First-principles data

Ag8Cu8Zn8RhSn7Se32 (C2, no. 5) by r²SCAN+rVV10 => maximum atomic magnetic moment μ_max 0.36 Bohr magnetons, saturation magnetization 0.00 T, absolute spin polarisation at the Fermi level 0.00 %, E(lowest non-FM order) − E(FM) -11 meV per magnetic atom
Rh2O3(II)-type Fe2O3 (Pbcn) by r²SCAN+U => maximum atomic magnetic moment μ_max 3.90 Bohr magnetons, saturation magnetization 0.00 T, E(lowest non-FM order) − E(FM) -215 meV per magnetic atom; vs expt.: Fe2O3 (α, R-3c): ordered moment 4.9 μB (for Fe); Fe2O3 (γ): saturation magnetisation 0.52 T (298 K)